Calculated properties

Within PBEsol on HSE06 geometries, Y on Hf's site next to Y on Zr's site in HfZrO4 [Pc] (polar orthorhombic phase, Hf and Zr in alternate (001) planes, charge -1, spin 1/2, about C1 symmetry, nucleus: Hf with 7 O at 2.06 to 2.22 Å, 2.12 Å from the atom with the most spin) (remark: this charge is never the stable one) is found to have a net spin within the atom's Voronoi cell of -0.009 electrons.
A Zr–Ba defect pair (Zr(Hf)–Ba(Hf)) in monoclinic hafnia [P21/c] (charge -1, spin 1/2, about C1 symmetry, nucleus: Hf with 7 O at 2.00 to 2.74 Å, 2.74 Å from the atom with the most spin) was studied in DD-PBE0 on HSE06 geometries (remark: this charge is never the stable one), where its net spin within the atom's Voronoi cell equals -0.010 electrons.
Within r²SCAN on HSE06 geometries, a substitutional Mo impurity at the Si site in 3C-silicon carbide [F-43m] (3C polytype, charge 0, spin 1, about Td symmetry, nucleus: Si with 4 C at 1.88 to 1.89 Å, 5.34 Å from the atom with the most spin, mean of 12 alike) is found to have a net spin within the atom's Voronoi cell of 0.001 electrons.
A Se–B defect pair (Se(Si)–B(Si)) in silicon (charge 0, spin 1/2, about Cs symmetry, nucleus: Si with 4 Si at 2.36 Å, 8.07 Å from the atom with the most spin, mean of 2 alike) was studied in PBEsol on HSE06 geometries (remark: probably depends on the cell's size), where its net spin within the atom's Voronoi cell equals 0.005 electrons.
Within HSE06 hybrid DFT, Hf on Zr's site next to La on Zr's site in monoclinic ZrO2 [P21/c] (charge 0, spin 1/2, about C1 symmetry, nucleus: Hf with 7 O at 2.02 to 2.50 Å, part of the defect, 2.04 Å from the atom with the most spin) (remark: a lower, rearranged state exists) is found to have a net spin within the atom's Voronoi cell of -0.015 electrons, a s contribution to the site's PAW-sphere spin magnetisation of -0.001 electrons, a p-projected spin magnetization within the atom's PAW sphere of -0.001 electrons and a d contribution to the site's PAW-sphere spin magnetisation of -0.014 electrons.
Within PBEsol on HSE06 geometries, a vacancy–Si defect pair (V(P)–Si(Ga)) in gallium(III) phosphide (charge -1, spin 1/2, about C1 symmetry, nucleus: P with 4 Ga at 2.35 to 2.41 Å, 2.41 Å from the atom with the most spin) (remark: a lower, rearranged state exists) is found to have a net spin within the atom's Voronoi cell of 0.068 electrons.